optB88-vdW//rev-vdW-DF2 run on CH3CH2CH2C adsorbed on Mo/Si-terminated tetragonal MoSi2(110) (remark: the same calculation in rev-vdW-DF2 missed its lab check) finished: formation energy (against CH4(g) and H2(g)) = 1.89 eV
PBEsol run on OH-terminated monoclinic ZrO2(-111) (4.5 bridging OH nm⁻²), band of the bend of OH bonded to Hf and Zr (mixed with the bend of OH bonded to Zr; the 3rd highest in wavenumber of 3 such; one mode per cell) at the reacting site after the step O-HfCl3* + H2O → O-HfCl2(OH)* + HCl (earlier: HfCl4 binds at O-H and loses Cl as HCl), simulation cell of 1.3 nm² (remark: not checked against measurements; the product may have lower forms; rough, from few k-points) finished: infrared intensity (per cell, summed over both in-plane directions) = 110 km/mol
RPBE on r2SCAN geometries run on ruthenium aluminide in Pm-3m, Cr impurity, element-rich limits at μi = μi(pure element) or where a vacancy formation energy reaches zero, other compounds neglected (remark: the same calculation in r2SCAN missed its lab check; this route is in doubt) finished: equilibrium activation energy of diffusion by Ru vacancies, from its most stable site (Ru-rich) = 4.56 eV, equilibrium activation energy of diffusion by Al vacancies, from its most stable site (Ru-rich) = 5.48 eV, equilibrium activation energy of diffusion by Ru vacancies, from its most stable site (Al-rich) = 2.35 eV, equilibrium activation energy of diffusion by Al vacancies, from its most stable site (Al-rich) = 8.35 eV
TASK on r2SCAN geometries run on Ia-3 phase of In2O3 in which cerium substitutes for 6.25% of the indium atoms (1.9×10²¹ dopants per cm³), periodically repeated neutral dopants, site with 6 O neighbors and point symmetry 2, r2SCAN lattice constants of the pristine host, no SOC (remark: not checked against measurements; another form is close in energy, and other methods may prefer it; dopant states pin the Fermi level, so the carrier count is an estimate) finished: magnetic moment per dopant = 0.70 μB, magnetic moment on Ce = 0.68 μB, magnetic moment on Ce's neighbors = -0.05 μB
r2SCAN molecular dynamics run on initially bare TiN(100), then modified (added O: 8.4 per nm²), recoil ejection of O from the surface, kick along the outward normal to the O atom, which has 2 O-Ti bonds to the surface and is outermost, 0.71 nm² cell at 0 K, one trajectory after a recoil of 11.04 eV finished: gain in potential energy (at 4.76 fs) = 1.31 eV, gain in potential energy (at 10.06 fs) = 3.86 eV, gain in potential energy (at 15.3 fs) = 5.66 eV, gain in potential energy (at 22.61 fs) = 6.84 eV, gain in potential energy (at 31.05 fs) = 7.72 eV, gain in potential energy (at 40.64 fs) = 8.25 eV
HISS run on monoclinic HfO2 in P21/c, F on O's site next to Ti on Hf's site, on the O site with 3 Hf neighbours at a mean 2.08 Å, net spin 1 μB at charge 0 and 2 μB at charge -1 (remark: from an extrapolated curve; such barriers missed their lab check, and real ones can be far lower) finished: classical capture barrier from the configuration-coordinate curves (electron capture at charge 0) = 0.00 eV
RPBE on r2SCAN geometries run on WSe2, recoiling Se atom, 2H polytype, bonded to 3 W, 150-atom cell at 0 K, at r2SCAN+rVV10's lattice, kicked about 3° off the line of one of its bonds, towards that neighbour, 3° from pointing at a bonded neighbour, 46° from the c axis, on a line that passes 0.1 Å from the W atom 2.5 Å ahead, one trajectory after a recoil of 35.7 eV (remark: not checked against measurements) finished: potential energy over the perfect crystal's (at the trajectory's highest frame) = 25.71 eV
DD-r2SCAN run on 4H-silicon carbide, Be-on-Si substitution adjacent to a Mg-on-Si substitution (BeSi–MgSi), hh configuration (hexagonal Si site + hexagonal Si site), total magnetic moment 1 μB for q = -1 and 0 μB for q = -2, metastable configuration for q = -2 (remark: the spin is unsure) finished: mass-weighted displacement ΔQ between the charge states (-1/-2) = 0.80 amu^½ Å, largest displacement of an atom between the charge states (-1/-2) = 0.08 Å
ωB97X-D3(BJ) run on gas-phase addition of HBr to RuOF4 to form Ru(OH)BrF4 (remark: spin-contaminated) finished: Hirshfeld charge on the Ru in the product = 0.87 e
r2SCAN+rVV10 run on Tb:Hf0.5Zr0.5O2 in the antipolar Pbca phase, 18.8 cation% Tb, with compensating V_O on 4.69% of O sites, 0 GPa, Hf13Zr13Tb6O61 quasirandom supercell, single configuration (remark: not checked against measurements; the antipolar phase is strongly distorted; a more distorted form of the stress-free antipolar phase is lower) finished: shortest edge of the pseudocubic cell = 5.116 Å, middle edge of the pseudocubic cell = 5.143 Å, longest edge of the pseudocubic cell = 5.231 Å
PBEsol ΔSCF on r2SCAN+rVV10 geometries run on bare (010) face of beta-Ga2O3, surface O atom (bonded to 2 Ga, and to Hf of the adsorbate; 0.1 Å below the adsorbate-free surface's top heavy atom; one of 2 alike) beside intact adsorbed Hf(NMe2)4, adsorbate coverage of 0.73 per nm² (remark: its lab check passed, but had no case like this; the surface is metastable, as it has a lower form; partly dissociated, with a bond stretched by over 18%; a bond of the surface opens) finished: core-level O 1s binding energy (from the vacuum level of the adsorbate-free surface, calibrated to one measured line) = 536.41 eV, core-level O 1s binding-energy shift (relative to the substrate's own line) = -0.02 eV
rev-vdW-DF2 run on CH3OH* dissociation to CH3O* + H* on CH2CHCH2/Mo(321) with 2.7 CH2CHCH2 species/nm², A = 1.11 nm² (remark: this method missed its lab check on clean surfaces' barriers; the layer rearranges into a higher form than its reference, and a lower one may exist) finished: reverse activation barrier from the separately adsorbed products = 1.93 eV
PW6B95-D3(BJ)//ωB97X-D3(BJ) run on gas-phase ligand exchange MoCp2Cl2 + SiH3N(CH3)2 → Mo(N(CH3)2)Cp2Cl + SiH3Cl (remark: not checked against measurements) finished: reaction enthalpy at 298 K = 52.5 kJ/mol
PBEsol on r2SCAN geometries run on Ta2AlC in P63/mmc, Y on Ta's site (remark: not checked against measurements) finished: solution energy (against bulk Y and bulk Ta) = 0.82 eV
r2SCAN+rVV10 run on substrate-free Hf0.5Zr0.5O2 film 6 cation layers thick, cut parallel to the (001) plane of the antipolar Pbca crystal, indexed with a = 10.0 Å, b = 5.2 Å, c = 5.1 Å, alternating Hf/Zr layers, coverage of 2 HF per 53 Å² surface cell on each side (remark: not checked against measurements; sensitive to the arrangement of H; the k-mesh can miss a band edge) finished: electron affinity (from the bulk band edge, mean of both faces) = 2.76 eV
RPBE//rev-vdW-DF2 run on Rh(EtCp)(cod) adsorbed on Rh(111) precovered with 5.7 CO per nm², 1.57 nm² cell, cod: 1,5-cyclooctadiene (remark: the same calculation in rev-vdW-DF2 missed its lab check on clean surfaces) finished: adsorption energy (negative if bound) = 0.02 eV, change in adsorption energy from the clean surface (positive if weaker) = -0.36 eV
TASK run on interstitial O near the interface of amorphous Al2O3 on β-Ga2O3(-201), 3.1 Å into the amorphous Al2O3 from interface 1, bonded to 2 Al + 1 O at charge +2, bonded to 3 Al at charge -2 (remark: one site in one model; shallow levels aren't counted; its depth differs with its charge) finished: stable charge with the Fermi level at the VBM of β-Ga2O3 = 2 e, stable charge with the Fermi level at the CBM of β-Ga2O3 = -2 e
RPBE//rev-vdW-DF2 run on the reaction Ti(CH3)Cl3* → Ti(CH2)Cl3* + H* on Al-terminated Al3Ti(110) precovered with 17.1 H per nm², 1.4 nm² cell (remark: the search may have missed a lower arrangement of the layer; a lower path may have been missed) finished: activation barrier from the adsorbed reactant = 1.54 eV
LAK on r2SCAN geometries run on amorphous In2O3 (a-In2O3), In atom (bonded to 5 O; 2.66 Å from the defect) at interstitial H (charge -1; as a hydroxyl; nearest metals In at 2.6 Å, In at 2.7 Å, In at 2.8 Å, In at 2.8 Å and In at 2.9 Å) (remark: such values missed their lab check, which had only other elements; a learned potential made the glass; metals trap two of the electrons, and in HSE06 such forms are almost never as stable as charge +1; includes a lasting rearrangement of the glass; the sign means little, as η is near 1) finished: quadrupole coupling C_Q of ¹¹⁵In = 327 MHz
r2SCAN run on rhombohedral InGaZnO4 (R3m) with As substituting for 11.1% of the In (1.4×10²¹ dopants per cm³), periodically doped crystal, Ga and Zn segregated by layer, neutral dopants in a Cs configuration, cell held at the pristine r2SCAN size and shape, no spin-orbit interaction (remark: not checked against measurements; another form is close in energy, and other methods may prefer it) finished: calculated mean energy of the impurity band in the gap (above the valence band edge) = 0.82 eV, calculated bottom of the impurity band in the gap (above the valence band edge) = 0.55 eV, calculated top of the impurity band in the gap (above the valence band edge) = 0.87 eV, filling of the impurity band in the gap = 100 %, share on As of the impurity band in the gap = 23 %, share on As's neighbors of the impurity band in the gap = 60 %
HSE06 run on an O vacancy near the interface of amorphous ZrO2 on amorphous Al2O3, 0.9 Å into the amorphous Al2O3 from interface 1 (remark: one site in one model; shallow levels aren't counted; includes a wider rearrangement of the stack; a lower structure may be missing) finished: stable charge with the Fermi level at the VBM of amorphous ZrO2 = 2 e, stable charge with the Fermi level at the CBM of amorphous ZrO2 = 0.00 e
LAK ΔSCF on r2SCAN geometries run on amorphous In-Ga-Zn oxide (In:Ga:Zn = 3:2:1), In atom (with a share of the trapped electrons; neighbours O at 2.14, 2.26, 2.27 and 2.34 Å; nearest metal In at 3.00 Å; 4.72 Å from the defect) at interstitial H (charge -1; as a hydroxyl; nearest metals In at 2.4 Å, Zn at 2.4 Å, In at 2.5 Å, Ga at 2.6 Å and In at 3.1 Å) (remark: not checked against measurements; a learned potential made the glass; metals trap two of the electrons, and in HSE06 such forms are almost never as stable as charge +1; without the cell's charged background, about 0.2 eV higher per unit of positive charge) finished: core-level In 3d binding-energy shift (relative to its element's mean in the defect-free film) = -0.35 eV
transition-state theory on PBEsol with r2SCAN+rVV10's prefactor run on Ga/Au(111) (single adatom) (remark: the same calculation in r2SCAN+rVV10 missed its lab check on barriers; only a scale, as the barrier is under 3 kT) finished: rate per path of hopping in the easiest direction (250 °C) = 2e+11 s⁻¹, rate per path of hopping in the easiest direction (400 °C) = 3.2e+11 s⁻¹
r2SCAN ΔSCF on r2SCAN+rVV10 geometries run on bare Pd(111), C atom (in C2H5Al; bonded to 2 H, C and Al) of reacted AlEt3 (split into C2H5Al (on Pd) and 2 × C2H5 (on Pd)), coverage 0.95 per nm² (remark: not checked against measurements; other products may be lower) finished: core-level C 1s binding-energy shift (relative to C bonded to 2 H, C and Al in gaseous AlEt3, after adding the adsorbate-free surface's work function) = -0.65 eV, initial-state part of the C 1s shift (relative to C bonded to 2 H, C and Al in gaseous AlEt3, after adding the adsorbate-free surface's work function) = 1.39 eV, final-state (screening) part of the C 1s shift (relative to C bonded to 2 H, C and Al in gaseous AlEt3, after adding the adsorbate-free surface's work function) = -2.04 eV
LC-ωPBE-D3(BJ)/SMD//B3LYP-D4 run on aqueous Cd(OH)(H2O)2-SH + H3PO4 reaction (Cd–S cleavage, CdS cluster model), extra explicit H2O: 3, etchant: 1 mol/L, path: alternative to lowest found, mechanism: metal binds incoming group first (remark: this method missed its lab check; the metal has fewer neighbors than in many solids, so may react far more easily than its film; the metal may hold too few waters; ωB97M-V's barriers on metals are below measured ones) finished: Gibbs energy barrier at 25 °C (largest rise from the reactants or any minimum reached first) = 49.7 kJ/mol
HSE06 run on dysprosia in Ia-3, Al-on-Dy substitution (AlDy), Wyckoff 8a site, 6-fold coordinated by O, mean neighbour distance 2.28 Å (remark: a charge may not be stable; the carriers may be the host's own; a further charge may be stable) finished: highest stable charge = 3 e
r2SCAN+rVV10 run on bare Ru(0001), band of the C-O stretch of CO bonded to W (the lower in wavenumber of 2 such; 2 modes per cell) at the reacting site before the step W(CO)5* → W(CO)4* + CO* (earlier: W(CO)6 dissociates at its bond to CO), 1.0 nm² cell (remark: not checked against measurements) finished: infrared intensity (per cell, field normal to the surface) = 23 km/mol
r2SCAN run on volume diffusion of Ru in fcc Cu (remark: this method missed its lab check) finished: energy of the substitutional Ru above the most stable state of Ru there = 0.00 eV, energy of the pair of substitutional Ru and a vacancy on Cu sites above the most stable state of Ru there = 1.13 eV
r2SCAN+rVV10 run on Na on free-standing pristine 1L 1H-WSe2 under +2% biaxial strain (tensile), relaxed adsorption geometry (remark: this method missed its lab check) finished: distance from the sheet's mid-plane = 3.70 Å
G0W0@ωB97X-D3(BJ)//ωB97X-D3(BJ) run on gaseous ReI5, name: rhenium pentaiodide (remark: not checked against measurements) finished: binding energy of occupied level 1 (counted from the highest, with levels of like energy grouped) = 8.6 eV, binding energy of occupied level 2 (counted from the highest, with levels of like energy grouped) = 8.6 eV, binding energy of occupied level 3 (counted from the highest, with levels of like energy grouped) = 9.0 eV, binding energy of occupied level 4 (counted from the highest, with levels of like energy grouped) = 9.0 eV, binding energy of occupied level 5 (counted from the highest, with levels of like energy grouped) = 9.2 eV, binding energy of occupied level 6 (counted from the highest, with levels of like energy grouped) = 9.4 eV
HSE06 on r2SCAN+rVV10 geometries run on wurtzite-type GaN with beryllium substituted on 25% and zirconium on 25% of the cation sites, cell relaxed to zero stress, single Ga24Be12Zr12N48 SQS, all units switched together via the layered hexagonal phase finished: calculated band gap (at the transition state) = 1.96 eV
r2SCAN run on amorphous Ga-Zn oxide (Ga:Zn = 1:2), Zn atom (with a share of the trapped electrons; neighbours O at 2.01, 2.04 and 2.08 Å; nearest metal Zn at 2.50 Å; 1.87 Å from the defect) at an O vacancy with one H 3.9 Å away (charge -1; as H on metal; the missing O was bonded to 4 Zn; the metals nearest to the vacant site are Zn at 1.6 Å, Zn at 1.8 Å, Zn at 1.9 Å, Zn at 2.1 Å and Zn at 2.9 Å) (remark: a learned potential made the glass; it may ionize in a larger cell; metals trap two of the electrons, and in HSE06 such forms are almost never as stable as charge +1) finished: gain of s electrons in the atom's sphere (relative to the same atom without the defect) = 0.08